Crystal	Symmetry	Functional	Result
LaBiAl₂O₆	Imm2	r2SCAN shifted to the HSE06 gap+SOC	onset of direct absorption at 1 per μm 4.49 eV; theoretical onset above band gap 0.28 eV; onset of direct absorption at 10 per μm 4.71 eV; direct absorption at 589 nm 0.00 per μm; efficiency of an ideal solar cell 0.5 μm thick by direct absorption 0.0 %
K₂PdBr₅	I4mm	DFT-HSE06	theoretical band gap 0.95 eV